Relaxed structures from a DFT study of the aqueous cleavage of the Si-O bond of SiH2(SiH3)-OH (a cluster model of silicon) by F⁻; 3 further explicit waters

They can include metastable forms and fragments. Learned potentials proposed many of the starting structures.

The reactants' complex (1 F, 12 H, 4 O and 2 Si atoms, charge -1, singlet), relaxed in B3LYP-D4 in a continuum of water:
19
pbc="F F F"
Si -0.846 0.088 1.94
Si -0.32 1.869 0.491
O 0.853 1.456 -0.603
F 0.232 -0.474 -2.08
O 1.251 -2.306 -0.544
O 2.858 -0.257 0.529
O -2.381 -0.549 -1.936
H -2.018 0.448 2.785
H -1.184 -1.144 1.177
H 0.294 -0.226 2.842
H -1.562 2.313 -0.204
H 0.207 3.018 1.271
H 0.619 0.694 -1.238
H 0.816 -1.644 -1.152
H 0.559 -2.558 0.085
H 2.367 -1.057 0.235
H 2.3 0.47 0.185
H -1.389 -0.508 -1.999
H -2.656 0.366 -1.782

The products' complex (1 F, 12 H, 4 O and 2 Si atoms, charge -1, singlet), relaxed in B3LYP-D4 in a continuum of water:
19
pbc="F F F"
Si -1.471 0.494 1.923
Si -1.531 -1.342 0.459
O 1.535 0.879 -1.121
F -0.062 -2.085 0.437
O 2.108 -0.102 1.238
O 1.344 -1.481 -2.238
O -0.694 2.078 -1.727
H -0.709 1.63 1.354
H -2.88 0.916 2.149
H -0.875 0.082 3.219
H -1.826 -0.974 -0.944
H -2.488 -2.377 0.92
H 0.187 1.631 -1.478
H 1.676 -0.969 1.224
H 1.896 0.295 0.328
H 1.023 -2.034 -1.511
H 1.434 -0.557 -1.823
H 2.295 1.36 -1.479
H -0.961 2.557 -0.93

An intermediate (1 F, 12 H, 4 O and 2 Si atoms, charge -1, singlet), relaxed in B3LYP-D4 in a continuum of water:
19
pbc="F F F"
Si -0.531 -1.719 -0.829
Si 0.588 -1.012 1.126
O -0.886 -0.521 2.05
F 2.148 -1.353 0.156
O -1.811 1.603 0.703
O 0.046 2.213 -1.247
O 2.543 0.883 -1.387
H -2.022 -1.707 -0.727
H -0.185 -0.886 -2.016
H -0.15 -3.119 -1.188
H 1.007 -2.076 2.083
H 1.116 0.364 1.309
H -1.552 -1.216 2.158
H -0.603 1.977 -0.538
H -1.9 2.343 1.322
H 1.67 1.326 -1.31
H -0.413 2.007 -2.075
H 2.452 0.066 -0.852
H -1.519 0.828 1.261
